First-principles data

Hf$_2$N [No. 136], (111)-oriented surface by r2SCAN (remark: on the N side of (111), O next to Hf, H to N) → r²SCAN co-adsorption energy of adjacent H$_2$O fragments -2.39 eV
Co$_4$Pd$_5$ [No. 139], (301)-oriented surface by r2SCAN (remark: on (301), next to Co and Pd) → r²SCAN co-adsorption energy of adjacent H$_2$O fragments -0.48 eV
Ta5N6 [P63/mcm], (10-12) surface by r2SCAN (remark: on (10−12), O next to Ta, H to N) → r²SCAN co-adsorption energy of adjacent H$_2$O fragments -1.71 eV
Ga$_3$MgTi$_5$ [No. 193], (10-10)-oriented surface by r2SCAN (remark: on the Ti2Ga side of (10−10), O next to Ti, H to Ga and Ti) → r²SCAN co-adsorption energy of adjacent H$_2$O fragments -2.59 eV
ordered Hf$_{0.5}$Ti$_{0.5}$N [No. 166], (10-14)-oriented surface by r2SCAN (remark: on (10−14), O next to Hf, H to N) → r²SCAN co-adsorption energy of adjacent H$_2$O fragments -1.07 eV
NTaTi [No. 129], (001)-oriented surface by r2SCAN (remark: on (001), O next to Ti, H to N) → r²SCAN co-adsorption energy of adjacent H$_2$O fragments -0.29 eV
NiTc$_3$ [No. 194], (0001)-oriented surface by r2SCAN (remark: on (0001), O next to Tc, H to Ni and Tc) → r²SCAN co-adsorption energy of adjacent H$_2$O fragments -1.32 eV
PdZnIn [Pnma], (101) surface by r2SCAN (remark: on (101), O next to In and Zn, H to Pd and Zn) → r²SCAN co-adsorption energy of adjacent H$_2$O fragments -0.23 eV
FeHf$_3$N [No. 63], (130)-oriented surface by r2SCAN (remark: on (130), O next to Hf, H to Fe and Hf) → r²SCAN co-adsorption energy of adjacent H$_2$O fragments -3.56 eV
NSnZr$_2$ [No. 194], (10-10)-oriented surface by r2SCAN (remark: on (10−10), O next to Zr, H to N) → r²SCAN co-adsorption energy of adjacent H$_2$O fragments -0.63 eV
Hf$_5$NSi$_3$ [No. 193], (11-22)-oriented surface by r2SCAN (remark: on (11−22), O next to Hf, H to N) → r²SCAN co-adsorption energy of adjacent H$_2$O fragments -2.20 eV
BaGa$_2$GePd [No. 107], (103)-oriented surface by r2SCAN (remark: on the Ga side of (103), O next to Ba and Pd, H to Ga and Pd) → r²SCAN co-adsorption energy of adjacent H$_2$O fragments -1.57 eV
GdNiSi2 [Cmcm], (131) surface by r2SCAN (remark: on (131), O next to Gd, H to Si) → r²SCAN co-adsorption energy of adjacent H$_2$O fragments -1.38 eV
CrIr$_4$V$_3$ [No. 123], (201)-oriented surface by r2SCAN (remark: on (201), O next to Ir and V, H to Ir) → r²SCAN co-adsorption energy of adjacent H$_2$O fragments -1.98 eV
Ge$_4$Pd$_4$Pr$_3$ [No. 71], (121)-oriented surface by r2SCAN (remark: on (121), O next to Pr, H to Ge) → r²SCAN co-adsorption energy of adjacent H$_2$O fragments -1.16 eV
N$_5$ScZr$_4$ [No. 87], (001)-oriented surface by r2SCAN (remark: on (001), O next to Zr, H to N) → r²SCAN co-adsorption energy of adjacent H$_2$O fragments -0.93 eV